Computed values

| formula | symmetry | method | result |
|---|---|---|---|
| SrMg<sub>2</sub>Au<sub>2</sub>In | P-3m1, No. 164 | r2SCAN | states at the Fermi level 0.36 per eV per atom |
| Cs3Rb4KCl8 | R-3m | r²SCAN+rVV10 | energy above hull 29 meV/atom; cohesive energy 3.34 eV/atom; density 2.99 g/cm³ |
| CrTi<sub>3</sub>S<sub>8</sub> | R-3m, No. 166 | r²SCAN+rVV10 | field gradient Vzz (Cr) -3.63 ×10²¹ V/m²; field gradient's asymmetry (Cr) 0.00; quadrupole coupling size (Cr) 13.2 MHz; highest NQR line (Cr) 6.59 MHz; field gradient Vzz (Ti) -2.01 ×10²¹ V/m²; field gradient's asymmetry (Ti) 0.07 |
| Na<sub>2</sub>(SH)Br | P2<sub>1</sub>/m, No. 11 | r2SCAN | computed band gap 4.02 eV |
| ZrZn<sub>2</sub>Sn | P4/mmm, No. 123 | r2SCAN | elastic constant (C11) 192 GPa; elastic constant (C12) 74.9 GPa; elastic constant (C13) 55.2 GPa; elastic constant (C33) 173 GPa; elastic constant (C44) 63.4 GPa; elastic constant (C66) 65.3 GPa |
| CrZr6I12 | R-3 | HSE06 | computed least direct gap 1.62 eV; computed band gap with spin-orbit coupling 1.57 eV; computed least direct gap with spin-orbit coupling 1.60 eV |
| Fe<sub>2</sub>Co | C2/m, No. 12 | r2SCAN | magnetic moment 2.44 μB/atom |
| SrCa<sub>5</sub>Zn<sub>4</sub> | P4/mmm, No. 123 | r2SCAN | plasma frequency 4.42 eV; rms Fermi velocity 5.36 ×10⁵ m/s; resistivity times mean free path 15.5 ×10⁻¹⁶ Ω m²; lowest plasma frequency 3.63 eV; highest plasma frequency 4.77 eV; resistivity times mean free path along best axis 13.9 ×10⁻¹⁶ Ω m² |
| CdIrAsO<sub>6</sub> | P-31c, No. 163 | r2SCAN | nearest neighbours (As–O) 1.85 Å; nearest neighbours (Ir–O) 1.96 Å; nearest neighbours (Cd–O) 2.31 Å |
| RhPdPt<sub>14</sub> | Amm2, No. 38 | r2SCAN | computed band gap with spin-orbit coupling 0.00 eV |
| Y<sub>2</sub>ScPtGa<sub>3</sub>Ge<sub>2</sub> | Amm2, No. 38 | r2SCAN | interband ε2 (3 eV) 19; interband ε2 (5 eV) 9.0 |
| HfTaSb | I4/mmm | r2SCAN | interband ε2 (3 eV) 14; interband ε2 (5 eV) 14 |